First-principles data

According to r2SCAN+rVV10 with HSE06 band edges, Pm-3m SrMnO3(111) on R-3m Sr3P2O8(0001) has a VBM of the film relative to the substrate of 0.68 eV and a CBM of the film relative to the substrate of -4.91 eV.
According to r2SCAN with HSE06 band edges, HfPd3/β-Ga2O3(100) (remark: this method failed its lab check) has an electron Schottky barrier of 0.50 eV and a hole Schottky barrier of 3.68 eV.